Simulation summary

According to HSE06, Lu5Y5Pt8Cu2Sn2Sb8 in I-4 has a theoretical energy gap of 0.5 eV.

According to r2SCAN, HgAl2Sb2Te in Imm2 has a net magnetic moment μ of 0.0 μB per atom.

At the an optimally tuned hybrid (PBE-based) level, YCu2ScO4 in R-3m shows a SR exact-exchange weight from optimal tuning of 29.6 % and a quadratic spread of the Wannier function used to tune the functional of 0.86 Å².

At the r2SCAN+U level, Sr2V3O9 in Cc shows an E_form of -2.8 eV/atom.

At the r2SCAN level, ScHf2TaC4 in R-3m shows a mean atomic volume of 12 Å³/atom.

At the Eliashberg theory (on r2SCAN's linear response, with PBEsol's spin-orbit correction) level, TaNb3C4 in Pm-3m (spin-orbit: if heavy) shows a superconducting critical temperature T_c from the isotropic Eliashberg equations of 15.2 K, a r2SCAN superconducting critical temperature from the anisotropic Eliashberg equations with any spin–orbit coupling (SOC) correction applied of 15.4 K, an electron-phonon interaction constant λ of 0.99, an ω_log (r2SCAN, with any SOC correction) of 23.6 meV, a γ (r2SCAN, with SOC correction if any) of 12.71 mJ/(mol K²) and a London magnetic penetration depth of the defect-free crystal (r2SCAN plus any SOC correction) of 36 nm.

At the phonons alone in PBEsol, at 300 K level, Sc5MgB4N4 in R-3m shows an electron mean free path λ (300 K) of 15.0 nm.

At the HSE06, on the structure from r2SCAN, of the electrons alone, at long wavelengths level, GdTa3O6 in P6_322 shows a HSE06 birefringence of 0.904 and a HSE06 refractive index of 2.705.

According to r2SCAN, ZnIn2SnO6 in R3 has a net magnetic moment μ of 0.0 μB per atom.

At the strained cells' stresses (r2SCAN) level, InGa5N6 in Pmc2_1 (temperature: 300, bands: hse06, carriers: holes, doping: 19) shows a longitudinal (P-wave) modulus fed into AMSET of 320 GPa.

At the r2SCAN level, In2Ga3O6N in R3m shows a mean atomic volume of 12 Å³/atom.

According to HSE06+D3, (NF3)(CF4) in P21/c has a net magnetic moment μ of 0.0 μB per atom.

According to r2SCAN, NaBaN in P2_13 has a density of 4.43 g/cm^3, an energy above the convex hull of competing phases of 201 meV/atom and a cohesive energy of 2.87 eV/atom.

According to r2SCAN, CaAl2SiS6 in P4/ncc has a net magnetic moment μ of 0.0 μB per atom.

At the r2SCAN's bands fitted to HSE06's (with spin-orbit coupling) level, La5Ge3N in P6_3/mcm (temperature: 300, bands: hse06, doping: 20) shows an E_g used (HSE06+SOC, < 0 for band overlap) of -0.05 eV.

According to r2SCAN, Tl2AgInSb2Te2Se4 in P-3m1 has a theoretical energy gap of 0.3 eV.